Simulation summary

PET-OMat-S+D3(BJ) (machine-learned potential) gives monoclinic SnGe₂SSe₅ [Cm, #8] (+2.4% (001) biaxial strain) (remark: doubtful: it relaxed to a cell whose proportions differ from the given one's by over 8%) an energy relative to the unstrained cell of 9.121 meV/atom and a mean in-plane stress, positive in tension of 2.045 GPa. PBEsol+SOC gives hexagonal ordered Sn₂SiTe₀.₅Se₀.₅ [P-6m2, #187] a calculated band gap of 0.00 eV. PBEsol+DMFT predicts that monoclinic Nb₂NiAs [P2₁/m, #11] has a largest lasting moment of a d shell in the paramagnet of 0.113 μB, a largest instantaneous moment of a d shell of 1.735 μB and a mass enhancement of the quasiparticles of 1.197. SevenNet-l3i5 (machine-learned potential) predicts that Cu3Au-type Ni₃Sn has a longitudinal speed of sound in a polycrystal of 5.051 km/s, a transverse speed of sound in a polycrystal of 2.501 km/s and an elastic Debye temperature of 356.1 K.